First-principles data

With r²SCAN, we obtain for Sn at the Σ3 (112)[1-10] symmetric tilt grain boundary in fcc Ir (substituting for Ir, 1.38 solute atoms per nm²) a closest Sn-Ir approach of 2.65 Å, a Sn solute Bader net charge of 1.11 e and a grain boundary expansion relative to the clean boundary, measured along the boundary normal of 0.06 Å.